Simulation summary

A Se dopant on an O site (SeO) in c-In2O3 (charge +1, spin 1/2, about C1 symmetry, nucleus: In with 5 O at 2.09 to 2.24 Å and 1 Se at 2.90 Å, 2.9 Å from the atom with the most spin) was studied in HSE06 (remark: this charge is never the stable one; the isotropic part lacks core polarization), where its isotropic part of the ¹¹⁵In hyperfine interaction equals 42.0 MHz and its axial hyperfine parameter b for indium-115 (with A∥ = a + 2b) equals 12.7 MHz. In on Hf's site in HfO2 [Pca21] (charge -2, spin 1/2, about C1 symmetry, nucleus: In with 5 O at 2.15 to 2.41 Å, part of the defect and with the most spin) was studied in HSE06 (remark: this charge is never the stable one; the electron may be partly the host's own; the isotropic part lacks core polarization), where its isotropic part of the ¹¹⁵In hyperfine interaction equals 12749 MHz and its axial hyperfine parameter b for indium-115 (with A∥ = a + 2b) equals 21.4 MHz. Ge on P's site in zinc-blende InP [F-43m] (charge 0, spin 1/2, about C1 symmetry, nucleus: In with 3 P at 2.54 to 2.57 Å and 1 Ge at 2.70 Å, 2.7 Å from the atom with the most spin) was studied in r2SCAN on HSE06 geometries (remark: sensitive to the k-mesh; the isotropic part lacks core polarization; in a test radical the isotropic part was over 25% off the all-electron value), where its isotropic part of the ¹¹⁵In hyperfine interaction equals 2.64 MHz and its axial hyperfine parameter b for indium-115 (with A∥ = a + 2b) equals 55.4 MHz. The Au-In pair (AuSi–InSi) in Si (charge 0, spin 1, about C3v symmetry, nucleus: In with 3 Si at 2.54 Å and 1 Au at 2.75 Å, part of the defect, 2.75 Å from the atom with the most spin) was studied in PBEsol on HSE06 geometries (remark: the ground state is unsure; the isotropic part lacks core polarization), where its isotropic part of the ¹¹⁵In hyperfine interaction equals -34.2 MHz and its axial hyperfine parameter b for indium-115 (with A∥ = a + 2b) equals -5.01 MHz. Within DD-PBE0 on HSE06 geometries, the N-vacancy pair (NO–VIn) in InGaZnO4 [P2/m] (Ga and Zn ordered in rows, charge +1, spin 1/2, on the In site with 6 O at a mean 2.19 Å and the O site with 1 Ga and 3 In at a mean 2.15 Å, about C1 symmetry, nucleus: In with 6 O at 2.11 to 2.46 Å, 2.85 Å from the atom with the most spin) (remark: the isotropic part lacks core polarization) is found to have an isotropic part of the ¹¹⁵In hyperfine interaction of 70.0 MHz and an axial hyperfine parameter b for indium-115 (with A∥ = a + 2b) of 4.33 MHz.